{"compound": "GaN in the flat-layer P6_3/mmc-type hexagonal structure (planarity imposed), with Mg on 8.33% and Hf on 8.33% of cation sites", "system": "in-plane cell vectors of the wurtzite phase's (0001) plane scaled by -2% biaxial strain, one special quasi-random Ga40Mg4Hf4N48 cell", "method": "r²SCAN", "remark": "not checked against measurements", "ΔE relative to the wurtzite film [meV per formula unit]": 538.4}
{"compound": "clean (001) face of TiSi2 in the C54 structure", "system": "Si atom (in CH3Cl2Si; bonded to C and 2 Cl, and to Si of the surface) of reacted SiMeCl3 (split into CH3Cl2Si (on Si and Ti) and Cl (on Ti)), coverage 0.64 × 10¹⁴ cm⁻²", "method": "r2SCAN ΔSCF on r2SCAN+rVV10 geometries", "remark": "its lab check passed, but had no case like this; the thin slab distorts; the surface is metastable, as it has a lower form; other products may be lower", "Si 2p3/2 core-level binding energy relative to EF (calibrated against one experimental peak) [eV]": 101.72, "silicon 2p3/2 core-electron binding energy shift (ΔCEBE) from the same level in the substrate [eV]": 2.74, "initial-state contribution to the Si 2p3/2 core-level shift relative to the substrate peak [eV]": 2.04, "screening component of the substrate-referenced silicon 2p3/2 binding-energy shift [eV]": 0.70}
{"compound": "amorphous In-Ga oxide (In:Ga = 1:5)", "system": "Ga atom (bonded to 4 O; 3.77 Å from the defect) at interstitial H (charge -1; as H on metal; nearest metals Ga at 1.5 Å, Ga at 2.3 Å, Ga at 2.9 Å, Ga at 3.3 Å and In at 3.4 Å)", "method": "r²SCAN", "remark": "such values missed their lab check; a learned potential made the glass; usually not the lowest form at this charge", "⁷¹Ga NMR quadrupolar coupling parameter C_Q [MHz]": 19.1, "EFG asymmetry parameter η": 0.40}
{"compound": "amorphous Ga-Zn oxide (Ga:Zn = 2:1)", "system": "Ga atom (bonded to 4 O; 3.64 Å from the defect) at an O vacancy holding two H (charge 0; as two H on metals; the missing O was bonded to 3 Ga; nearest metals Ga at 1.8 Å, Ga at 2.1 Å, Ga at 2.2 Å, Zn at 3.4 Å and Ga at 3.5 Å)", "method": "r²SCAN", "remark": "such values missed their lab check; a learned potential made the glass; the sign means little, as η is near 1", "⁷¹Ga NMR quadrupolar coupling parameter C_Q [MHz]": 20.1, "EFG asymmetry parameter η": 0.91}
{"compound": "6-cation-layer unsupported (101) slab of anatase TiO2 (space group I41/amd)", "system": "2×1 cell, bare, doped with 2 N for O and 1 O vacancy per 39 Å² cell, dopants in the outermost cation layer", "method": "r2SCAN+rVV10", "remark": "not checked against measurements", "average number of cations coordinated to N": 3, "mean distance from N to its bonded neighbours [Å]": 1.910, "average atoms-in-molecules (AIM) charge on nitrogen [e]": -1.38, "minimum distance between nitrogen atoms [Å]": 2.93, "nearest oxygen vacancy–nitrogen distance [Å]": 2.18, "change in bond vectors far from the dopant atoms (mean) [Å]": 0.01}
{"compound": "zinc-blende GaP", "space_group": "F-43m", "system": "Cr on Ga's site, charge 0, spin 3/2, about C3v symmetry, nucleus: P with 4 Ga at 2.35 to 2.36 Å, 5.9 Å from the atom with the most spin, mean of 3 alike", "method": "DD-PBE0 on HSE06 geometries", "remark": "the isotropic part lacks core polarization", "A_iso(³¹P) [MHz]": 8.01, "b(³¹P) (A∥ = a + 2b) [MHz]": 0.50}
{"compound": "reaction of SiCl(CH3)2(OCH3) with CH3OH to form SiCl(CH3)(OCH3)2 and CH4 in the gas phase", "method": "ωB97M-V//ωB97X-D3(BJ)", "remark": "this method missed its lab check on activation energies", "Δ‡H at 298 K (singlet PES, referenced to separated reactants) [kJ mol⁻¹]": 152.0}
{"compound": "Cd-substituted perovskite BaZrO3 (1 Cd on Ba sites per 8 formula units)", "system": "zero-stress geometry, space group Pm, pseudocubic axes labelled so that a ≤ b ≤ c", "method": "LDA", "remark": "not checked against measurements; the cell is polar, so this may be a frozen ferroelectric's response; includes local shifts around the defects", "ionic polarisation using formal charges [μC cm⁻²]": 10.5}
{"compound": "dissociation of adsorbed AlClI2 into AlI2* and Cl* on Al-terminated Ni2Al3(10-11)", "method": "rev-vdW-DF2", "remark": "this method missed its lab check", "activation barrier relative to the adsorbed reactant [eV]": 0.43, "saddle-point energy with respect to the gaseous reactant [eV]": -2.43}
{"compound": "second transition state of water-phase Si-N scission in the silicon nitride model Si(NHSiH3)(OH)2-NHSiH3 by an OH⁻/N(CH3)4⁺ etchant", "system": "3 further explicit waters, etchant at 1 mol/L, its parts already together, associative path; at this point: H transfer", "method": "B3LYP-D4/C-PCM", "distance between the central Si and the leaving N [Å]": 1.939, "imaginary frequency magnitude [cm⁻¹]": 942}
{"compound": "reaction Ni(CH3NC(CH3)NCH2)* → Ni* + CH3NC(CH3)NCH2* on Ni/Si-terminated NiSi(010) (axes b < a < c)", "method": "harmonic transition-state theory on RPBE//rev-vdW-DF2", "remark": "the barrier may be far too high, as the top wasn't joined to the reactant; no saddle, as the path falls straight to the products", "log10 of the forward rate constant in s⁻¹ at 200 °C": 6.7, "log10 of the forward rate constant in s⁻¹ at 300 °C": 7.6, "log10 of the forward rate constant in s⁻¹ at 400 °C": 8.2, "log10 of the backward rate constant in site⁻¹ s⁻¹ at 300 °C and unit coverages": 8.7}
{"compound": "4H-SiC", "space_group": "P63mc", "system": "B on Si's site next to Mg on Si's site, 4H polytype, charge +1, spin 1, on the quasi-cubic site of Si and the quasi-cubic site of Si, about C1 symmetry, nucleus: Mg with 4 C at 2.15 to 2.29 Å, part of the defect, 2.15 Å from the atom with the most spin", "method": "HSE06", "remark": "the sign means little, as η is near 1", "²⁵Mg quadrupolar coupling constant CQ [MHz]": -3.85, "EFG asymmetry parameter η": 0.97}